Computed values

Q: What does rev-vdW-DF2//r2SCAN+rVV10 give for Mo(CO)6 adsorbed on a full inhibitor layer of butyltrihydroxysilane (bound by Si(nBu)(OH)3 → SiC4H11O3* + ½ H2; 5.6 per nm²), less one molecule per cell, on clean TiN(100) (slab cell with a surface area of 1.78 nm²) (remark: not checked against measurements; its electronic state is in doubt)?
A: The E_ads of the molecule (negative = bound) is -0.51 eV.

Q: What does transition-state theory on r2SCAN+rVV10 give for the reaction Hf(NMe2)4 → C8H23HfN4* + H* (by C-H scission; Hf(NMe2)4 = tetrakis(dimethylamido)hafnium) at a full inhibitor layer of CF3C2H4SH (bound by CF3C2H4SH → C3H4SF3* + ½ H2; 5.7 per nm²), less one molecule per cell, on bare Ru(0001) (1.57 nm² cell, gas at 10 Pa) (remark: not checked against measurements; a product has no bond to the surface, and might desorb; an unconfirmed saddle; assumes that the H is carried off; the reference layer relaxed to a lower form; with estimated vibrations)?
A: The log10 of the net turnover frequency in s⁻¹ at 150 °C, neglecting competing reactions is -18.6, the log10 of the net turnover frequency in s⁻¹ at 250 °C, neglecting competing reactions is -16.3 and the log10 of the net turnover frequency in s⁻¹ at 350 °C, neglecting competing reactions is -14.8.

Q: What does transition-state theory on rev-vdW-DF2//r2SCAN+rVV10 give for the reaction [C5H7O2]* + Ru(chd)(CO)3 → [C5H7O2]Ru(chd)(CO)2* + CO (Ru(chd)(CO)3 = tricarbonyl(1,3-cyclohexadiene)ruthenium) at a full inhibitor layer of acetylacetone (enol) (bound by Hacac → C5H7O2* + ½ H2; 2.7 per nm²), less one molecule per cell, on pristine Cu(111) (cell footprint 1.48 nm², gas pressure set to 10 Pa) (remark: not checked against measurements; from a constrained structure, not a true saddle; with estimated vibrations)?
A: The log10 of the forward rate constant from the adsorbed state (s⁻¹) at 250 °C is 2.8.

Q: What does transition-state theory on r2SCAN+rVV10 give for the reaction [C2H4S2]H* + Hf(NMe2)4 → [C2H4S2]Hf(NMe2)3* + HNMe2 (Hf(NMe2)4 = tetrakis(dimethylamido)hafnium) at a full inhibitor layer of 1,2-ethanedithiol (bound by ethanedithiol + OH* → C2H5S2* + H2O; 3.3 per nm²) on amorphous HfO2 surface with an OH density of 6.7 nm⁻² (cell footprint 1.19 nm², gas pressure set to 10 Pa) (remark: not checked against measurements; one patch of a glass that a learned potential made; with estimated vibrations)?
A: The log10 of the net turnover frequency in s⁻¹ at 150 °C, neglecting competing reactions is 3.1, the log10 of the net turnover frequency in s⁻¹ at 250 °C, neglecting competing reactions is 1.9 and the log10 of the net turnover frequency in s⁻¹ at 350 °C, neglecting competing reactions is 1.0.